First-principles data

[PET-OMAD-S (machine-learned potential)] MgCdHg2Se4 in I-42m: K0 = 49 GPa
[GFN1-xTB (tight binding)] SiGe in R-3m, +3% (11-20) biaxial strain: computed direct gap Eg,dir = 0.261 eV
[PBEsol] LaInOTe2 in Aem2: volume per atom = 26.0 A^3/atom
[PBEsol] EuB2 in I4/mmm, keeping the EuC2 lattice: mean nearest-neighbour distance = 1.844 Å, average distance from the B site to the atoms in its nearest-neighbour shell = 1.551 Å
[HSE06] NbAu2 in P6/mmm, at 12 GPa (remark: without LO-TO splitting): highest-frequency Γ mode without LO–TO splitting = 192 1/cm
[vdW-DF2] Ba2Au in P-3m1: K0 = 13 GPa
[r2SCAN+SOC] LaMo2Si2C in P4/mmm: volume per atom = 16.4 A^3/atom
[PET-MAD-S 1.6+D3(BJ) (machine-learned potential)] Ag2CdPbS4 in I-42m: volume per atom = 25.0 A^3/atom
[AM05] AlB3N3Sb in R3m, keeping the AlB3N3As lattice: computed bandgap energy = 0.00 eV
[r2SCAN+rVV10] VWSe2Te2 in P3m1 (remark: without LO-TO splitting): highest-frequency Γ mode without LO–TO splitting = 334 1/cm
[HSE06] AlVO4 (aluminum vanadate) in F-43m: electron effective mass = 3.00 m0
[TM] NbWSnP in Imm2: volume per atom = 17.5 A^3/atom